Computed values

LiHgBi (Cmcm) was studied in OFR2 (remark: doubtful: it includes the strain energy of another functional's geometry), where its formation enthalpy equals -0.2 eV per atom. Within GGA-PBEsol, Cu2HgSiSeS2Te (Cm) is found to have a formation enthalpy of -0.3 eV per atom. Within SevenNet-l3i5 (machine-learned potential), Rb2WBr2I4 (I4/mmm) is found to have a formation enthalpy of -0.9 eV per atom. Within SevenNet-l3i5 (machine-learned potential), BaCa3Ge4O12 (Pm) is found to have a formation enthalpy of -2.2 eV per atom. In2BiSe (P4/mmm) was studied in r²SCAN, where its formation enthalpy equals -0.3 eV per atom. Within HSE06+D3(BJ), NbSSe (P3m1) (remark: doubtful: it includes the strain energy of another functional's geometry) is found to have a formation enthalpy of -1.1 eV per atom. Within GGA-PBEsol, Pt5Cu7 (Cmmm) is found to have a formation enthalpy of -0.1 eV per atom. Within GGA-PBEsol, Hf3CoNi2Si3 (P3m1) is found to have a formation enthalpy of -0.4 eV per atom. Within HSE, ordered Mg0.25Hg0.75S (R3m) is found to have a formation enthalpy of -0.5 eV per atom. MgTl2Se4 (P-42m) was studied in DFT-LDA (remark: doubtful: it includes the strain energy of another functional's geometry), where its formation enthalpy equals -0.4 eV per atom. Within rev-vdW-DF2, SnZnSe2 (P3m1) is found to have a formation enthalpy of -0.4 eV per atom. Within PET-OMAD-S (machine-learned potential), LaCuAuSn2 (I-4m2) is found to have a formation enthalpy of -0.5 eV per atom. Within r²SCAN, CuRh2Te4 (Fd-3m) is found to have a formation enthalpy of -0.4 eV per atom. C10H7N3 (P-1) was studied in PET-MAD-S 1.6+D3(BJ) (machine-learned potential), where its formation enthalpy equals 0.0 eV per atom. dicalcium manganate (I4/mmm) was studied in DFT-LDA (remark: not the ground state; doubtful: it includes the strain energy of another functional's geometry), where its formation enthalpy equals -2.9 eV per atom. Within GGA-PBEsol, VMnCoCu (Pmmm) (remark: doubtful) is found to have a formation enthalpy of 0.0 eV per atom.